Computed values

With transition-state theory on r2SCAN+rVV10, we obtain for the reaction C4H12NSi* + H2 → C4H13NSi + H* at a full inhibitor layer of bis(dimethylamino)dimethylsilane (bound by SiMe2(NMe2)2 + H* → SiC4H12N* + C2H7N; 0.7 per nm²) on methylated a-SiO₂ representing SiOCH, with surface densities of 2.8 nm⁻² for Si-CH₃ and 1.4 nm⁻² for OH (1.45 nm² cell, gas at 10 Pa) (remark: this method missed its lab check on layers' densities and losses; one patch of a glass that a learned potential made; the slab may have a lower form) a lg(k_des/s⁻¹) for gaseous product desorption, T = 250 °C of 12.9 and a base-10 logarithm of the reactive sticking coefficient, 250 °C of -27.7. Calculations on [ZrF₆]²⁻(aq) (octahedral, singlet) with ωB97M-V/SMD//B3LYP-D4 with 12 explicit outer waters yield a net IAO charge on the outer-sphere waters of -0.41 e.